Simulation summary

L12 NbRu3, J ∥ [100] on (001), single crystal, Fuchs-Sondheimer-type diffuse surfaces with p = 0 by r2SCAN + a Boltzmann size-effect model (remark: not checked against measurements; its bulk resistivity comes from a calculation that missed its lab check) => resistivity of a 5 nm wide square wire at 295 K 23.1 μΩ cm, resistivity of a 10 nm wide square wire at 295 K 18.0 μΩ cm, resistivity of a 20 nm wide square wire at 295 K 15.4 μΩ cm
LiRhIn2 [Fm-3m], J ∥ [110] on (001), single crystal, Fuchs-Sondheimer-type diffuse surfaces with p = 0 by r2SCAN + a Boltzmann size-effect model (remark: not checked against measurements; its bulk resistivity comes from a calculation that missed its lab check) => resistivity of a 5 nm wide square wire at 295 K 28.2 μΩ cm, resistivity of a 10 nm wide square wire at 295 K 18.0 μΩ cm, resistivity of a 20 nm wide square wire at 295 K 13.0 μΩ cm
Li2PdGa [F-43m], averaged over orientations, single crystal with fully diffuse surfaces by RPBE + a Boltzmann size-effect model (remark: not checked against measurements; its bulk resistivity comes from a calculation that missed its lab check) => resistivity of a 5 nm wide square wire at 295 K 26.3 μΩ cm, resistivity of a 10 nm wide square wire at 295 K 17.9 μΩ cm, resistivity of a 20 nm wide square wire at 295 K 13.6 μΩ cm, resistivity of a 50 nm wide square wire at 295 K 11.2 μΩ cm
ordered PtCd0.5Zn0.5 [P4/mmm], J ∥ [100] on (001), single crystal, Fuchs-Sondheimer-type diffuse surfaces with p = 0 by r2SCAN + a Boltzmann size-effect model (remark: not checked against measurements; its bulk resistivity comes from a calculation that missed its lab check) => resistivity of a 5 nm wide square wire at 295 K 36.3 μΩ cm, resistivity of a 10 nm wide square wire at 295 K 20.4 μΩ cm, resistivity of a 20 nm wide square wire at 295 K 12.1 μΩ cm
MoPt2 [Immm], J ∥ [100] on (010), single crystal, Fuchs-Sondheimer-type diffuse surfaces with p = 0 by PBEsol + a Boltzmann size-effect model (remark: not checked against measurements; its bulk resistivity comes from a calculation that missed its lab check; the lattice has imaginary phonons at 295 K in one or more functionals) => resistivity of a 5 nm wide square wire at 295 K 15.5 μΩ cm, resistivity of a 10 nm wide square wire at 295 K 11.9 μΩ cm, resistivity of a 20 nm wide square wire at 295 K 10.1 μΩ cm
D022 VNi3, J ⟂ [010] within the (100) surface plane, single crystal, Fuchs-Sondheimer-type diffuse surfaces with p = 0 by r2SCAN + a Boltzmann size-effect model (remark: not checked against measurements; its bulk resistivity comes from a calculation that missed its lab check) => resistivity of a 5 nm wide square wire at 295 K 34.3 μΩ cm, resistivity of a 10 nm wide square wire at 295 K 23.2 μΩ cm, resistivity of a 20 nm wide square wire at 295 K 17.6 μΩ cm
LuNi4B [P6/mmm], averaged over orientations, single crystal with fully diffuse surfaces by r2SCAN + SOC + a Boltzmann size-effect model (remark: not checked against measurements; its bulk resistivity comes from a calculation that missed its lab check) => resistivity of a 5 nm wide square wire at 295 K 60.7 μΩ cm, resistivity of a 10 nm wide square wire at 295 K 41.0 μΩ cm, resistivity of a 20 nm wide square wire at 295 K 31.0 μΩ cm, resistivity of a 50 nm wide square wire at 295 K 25.2 μΩ cm
alpha′-Ag3In, J ∥ [100] on (001), single crystal, Fuchs-Sondheimer-type diffuse surfaces with p = 0 by r2SCAN + a Boltzmann size-effect model (remark: not checked against measurements; its bulk resistivity comes from a calculation that missed its lab check) => resistivity of a 5 nm wide square wire at 295 K 22.6 μΩ cm, resistivity of a 10 nm wide square wire at 295 K 14.0 μΩ cm, resistivity of a 20 nm wide square wire at 295 K 9.66 μΩ cm
fcc Ag, J ⟂ [1-10] within the (110) surface plane, single crystal, Fuchs-Sondheimer-type diffuse surfaces with p = 0 by r2SCAN + a Boltzmann size-effect model (remark: not checked against measurements) => resistivity of a 5 nm wide square wire at 295 K 20.6 μΩ cm, resistivity of a 10 nm wide square wire at 295 K 11.1 μΩ cm, resistivity of a 20 nm wide square wire at 295 K 6.35 μΩ cm
LiBi [P4/mmm], J ∥ [1-10] on (111), single crystal, Fuchs-Sondheimer-type diffuse surfaces with p = 0 by r2SCAN + a Boltzmann size-effect model (remark: not checked against measurements; its bulk resistivity comes from a calculation that missed its lab check) => resistivity of a 5 nm wide square wire at 295 K 30.4 μΩ cm, resistivity of a 10 nm wide square wire at 295 K 19.5 μΩ cm, resistivity of a 20 nm wide square wire at 295 K 14.3 μΩ cm
Hf2PbC [P63/mmc], averaged over orientations, single crystal with fully diffuse surfaces by PBEsol + a Boltzmann size-effect model (remark: not checked against measurements; its bulk resistivity comes from a calculation that missed its lab check) => resistivity of a 5 nm wide square wire at 295 K 62.5 μΩ cm, resistivity of a 10 nm wide square wire at 295 K 42.0 μΩ cm, resistivity of a 20 nm wide square wire at 295 K 31.7 μΩ cm, resistivity of a 50 nm wide square wire at 295 K 25.8 μΩ cm
half-Heusler MgNiBi, single-crystalline, specularity parameter p = 0, average over crystal orientations by r2SCAN + a Boltzmann size-effect model (remark: not checked against measurements; its bulk resistivity comes from a calculation that missed its lab check) => resistivity of a 5 nm wide square wire at 295 K 31.8 μΩ cm, resistivity of a 10 nm wide square wire at 295 K 20.7 μΩ cm, resistivity of a 20 nm wide square wire at 295 K 15.1 μΩ cm, resistivity of a 50 nm wide square wire at 295 K 11.9 μΩ cm
CaAg2Ge2 [I4/mmm], (111) top surface, current along [1-10], single crystal with fully diffuse surfaces by r2SCAN + a Boltzmann size-effect model (remark: not checked against measurements; its bulk resistivity comes from a calculation that missed its lab check) => resistivity of a 5 nm wide square wire at 295 K 54.3 μΩ cm, resistivity of a 10 nm wide square wire at 295 K 33.7 μΩ cm, resistivity of a 20 nm wide square wire at 295 K 23.4 μΩ cm
Ta3AlC2 MAX phase, single-crystalline, specularity parameter p = 0, average over crystal orientations by RPBE + a Boltzmann size-effect model (remark: not checked against measurements; its bulk resistivity comes from a calculation that missed its lab check) => resistivity of a 5 nm wide square wire at 295 K 176 μΩ cm, resistivity of a 10 nm wide square wire at 295 K 103 μΩ cm, resistivity of a 20 nm wide square wire at 295 K 65.7 μΩ cm, resistivity of a 50 nm wide square wire at 295 K 42.9 μΩ cm
YAu2 [I4/mmm], J ⟂ [1-11] within the (110) surface plane, single crystal, Fuchs-Sondheimer-type diffuse surfaces with p = 0 by r2SCAN + a Boltzmann size-effect model (remark: not checked against measurements; its bulk resistivity comes from a calculation that missed its lab check) => resistivity of a 5 nm wide square wire at 295 K 48.3 μΩ cm, resistivity of a 10 nm wide square wire at 295 K 29.4 μΩ cm, resistivity of a 20 nm wide square wire at 295 K 19.9 μΩ cm
L12 ScRh3, single-crystalline, specularity parameter p = 0, average over crystal orientations by r2SCAN + SOC + a Boltzmann size-effect model (remark: not checked against measurements; its bulk resistivity comes from a calculation that missed its lab check) => resistivity of a 5 nm wide square wire at 295 K 31.0 μΩ cm, resistivity of a 10 nm wide square wire at 295 K 23.1 μΩ cm, resistivity of a 20 nm wide square wire at 295 K 19.1 μΩ cm, resistivity of a 50 nm wide square wire at 295 K 16.8 μΩ cm
L21 Cu2ZrAl, single-crystalline, specularity parameter p = 0, average over crystal orientations by RPBE + a Boltzmann size-effect model (remark: not checked against measurements; its bulk resistivity comes from a calculation that missed its lab check) => resistivity of a 5 nm wide square wire at 295 K 42.6 μΩ cm, resistivity of a 10 nm wide square wire at 295 K 29.6 μΩ cm, resistivity of a 20 nm wide square wire at 295 K 23.3 μΩ cm, resistivity of a 50 nm wide square wire at 295 K 19.7 μΩ cm
Heusler Ni2ZnGe, single-crystalline, specularity parameter p = 0, average over crystal orientations by PBEsol + a Boltzmann size-effect model (remark: not checked against measurements; its bulk resistivity comes from a calculation that missed its lab check) => resistivity of a 5 nm wide square wire at 295 K 32.0 μΩ cm, resistivity of a 10 nm wide square wire at 295 K 24.3 μΩ cm, resistivity of a 20 nm wide square wire at 295 K 20.3 μΩ cm, resistivity of a 50 nm wide square wire at 295 K 18.0 μΩ cm
Ta3B2 [P4/mbm], (101) top surface, current along [010], single crystal with fully diffuse surfaces by r2SCAN + a Boltzmann size-effect model (remark: not checked against measurements; its bulk resistivity comes from a calculation that missed its lab check) => resistivity of a 5 nm wide square wire at 295 K 58.1 μΩ cm, resistivity of a 10 nm wide square wire at 295 K 34.4 μΩ cm, resistivity of a 20 nm wide square wire at 295 K 22.3 μΩ cm
FeB-type TiSi [Pnma], J ∥ [010] on (101), single crystal, Fuchs-Sondheimer-type diffuse surfaces with p = 0 by r2SCAN + a Boltzmann size-effect model (remark: not checked against measurements; its bulk resistivity comes from a calculation that missed its lab check) => resistivity of a 5 nm wide square wire at 295 K 75.4 μΩ cm, resistivity of a 10 nm wide square wire at 295 K 48.2 μΩ cm, resistivity of a 20 nm wide square wire at 295 K 34.0 μΩ cm
AuCd-type MoPt, J ⟂ [100] within the (011) surface plane, single crystal, Fuchs-Sondheimer-type diffuse surfaces with p = 0 by r2SCAN + a Boltzmann size-effect model (remark: not checked against measurements; its bulk resistivity comes from a calculation that missed its lab check) => resistivity of a 5 nm wide square wire at 295 K 66.0 μΩ cm, resistivity of a 10 nm wide square wire at 295 K 46.9 μΩ cm, resistivity of a 20 nm wide square wire at 295 K 37.2 μΩ cm
WAlB [Cmcm], J ⟂ [100] within the (001) surface plane, single crystal, Fuchs-Sondheimer-type diffuse surfaces with p = 0 by r2SCAN + a Boltzmann size-effect model (remark: not checked against measurements; its bulk resistivity comes from a calculation that missed its lab check) => resistivity of a 5 nm wide square wire at 295 K 198 μΩ cm, resistivity of a 10 nm wide square wire at 295 K 127 μΩ cm, resistivity of a 20 nm wide square wire at 295 K 90.7 μΩ cm
C40 NbSi2 [P6_222], single-crystalline, specularity parameter p = 0, average over crystal orientations by r2SCAN + SOC + a Boltzmann size-effect model (remark: not checked against measurements; its bulk resistivity comes from a calculation that missed its lab check) => resistivity of a 5 nm wide square wire at 295 K 76.2 μΩ cm, resistivity of a 10 nm wide square wire at 295 K 54.7 μΩ cm, resistivity of a 20 nm wide square wire at 295 K 43.9 μΩ cm, resistivity of a 50 nm wide square wire at 295 K 37.6 μΩ cm
Cu2Sb [P4/nmm], averaged over orientations, single crystal with fully diffuse surfaces by r2SCAN + a Boltzmann size-effect model (remark: not checked against measurements; its bulk resistivity comes from a calculation that missed its lab check) => resistivity of a 5 nm wide square wire at 295 K 32.6 μΩ cm, resistivity of a 10 nm wide square wire at 295 K 20.9 μΩ cm, resistivity of a 20 nm wide square wire at 295 K 15.0 μΩ cm, resistivity of a 50 nm wide square wire at 295 K 11.5 μΩ cm
δ-Ni2Al3 [P-3m1], (11-20) top surface, current along [0001], single crystal with fully diffuse surfaces by r2SCAN + a Boltzmann size-effect model (remark: not checked against measurements; its bulk resistivity comes from a calculation that missed its lab check) => resistivity of a 5 nm wide square wire at 295 K 28.3 μΩ cm, resistivity of a 10 nm wide square wire at 295 K 18.9 μΩ cm, resistivity of a 20 nm wide square wire at 295 K 13.2 μΩ cm
Ca2MgPt2 [Immm], J ∥ [11-1] on (101), single crystal, Fuchs-Sondheimer-type diffuse surfaces with p = 0 by r2SCAN + a Boltzmann size-effect model (remark: not checked against measurements; its bulk resistivity comes from a calculation that missed its lab check) => resistivity of a 5 nm wide square wire at 295 K 49.0 μΩ cm, resistivity of a 10 nm wide square wire at 295 K 29.9 μΩ cm, resistivity of a 20 nm wide square wire at 295 K 20.1 μΩ cm
hexagonal ReB2, J ∥ [1-100] on (11-20), single crystal, Fuchs-Sondheimer-type diffuse surfaces with p = 0 by r2SCAN + a Boltzmann size-effect model (remark: not checked against measurements; its bulk resistivity comes from a calculation that missed its lab check) => resistivity of a 5 nm wide square wire at 295 K 37.6 μΩ cm, resistivity of a 10 nm wide square wire at 295 K 26.0 μΩ cm, resistivity of a 20 nm wide square wire at 295 K 19.5 μΩ cm
W2CoB2 [Immm], J ⟂ [100] within the (011) surface plane, single crystal, Fuchs-Sondheimer-type diffuse surfaces with p = 0 by r2SCAN + a Boltzmann size-effect model (remark: not checked against measurements; its bulk resistivity comes from a calculation that missed its lab check) => resistivity of a 5 nm wide square wire at 295 K 47.6 μΩ cm, resistivity of a 10 nm wide square wire at 295 K 34.3 μΩ cm, resistivity of a 20 nm wide square wire at 295 K 27.6 μΩ cm
V3B2 [P4/mbm], J ⟂ [100] within the (001) surface plane, single crystal, Fuchs-Sondheimer-type diffuse surfaces with p = 0 by r2SCAN + a Boltzmann size-effect model (remark: not checked against measurements; its bulk resistivity comes from a calculation that missed its lab check) => resistivity of a 5 nm wide square wire at 295 K 57.3 μΩ cm, resistivity of a 10 nm wide square wire at 295 K 34.2 μΩ cm, resistivity of a 20 nm wide square wire at 295 K 22.6 μΩ cm
Ru2Al3 [I4/mmm], J ⟂ [010] within the (100) surface plane, single crystal, Fuchs-Sondheimer-type diffuse surfaces with p = 0 by r2SCAN + a Boltzmann size-effect model (remark: not checked against measurements; its bulk resistivity comes from a calculation that missed its lab check) => resistivity of a 5 nm wide square wire at 295 K 105 μΩ cm, resistivity of a 10 nm wide square wire at 295 K 61.4 μΩ cm, resistivity of a 20 nm wide square wire at 295 K 40.1 μΩ cm
ZrNi2Si2 [I4/mmm], J ⟂ [100] within the (001) surface plane, single crystal, Fuchs-Sondheimer-type diffuse surfaces with p = 0 by r2SCAN + a Boltzmann size-effect model (remark: not checked against measurements; its bulk resistivity comes from a calculation that missed its lab check) => resistivity of a 5 nm wide square wire at 295 K 44.5 μΩ cm, resistivity of a 10 nm wide square wire at 295 K 29.6 μΩ cm, resistivity of a 20 nm wide square wire at 295 K 22.3 μΩ cm
YCo2Si2 [I4/mmm], (101) top surface, current in that plane and perpendicular to [010], single crystal with fully diffuse surfaces by r2SCAN + a Boltzmann size-effect model (remark: not checked against measurements; its bulk resistivity comes from a calculation that missed its lab check) => resistivity of a 5 nm wide square wire at 295 K 28.5 μΩ cm, resistivity of a 10 nm wide square wire at 295 K 18.6 μΩ cm, resistivity of a 20 nm wide square wire at 295 K 13.7 μΩ cm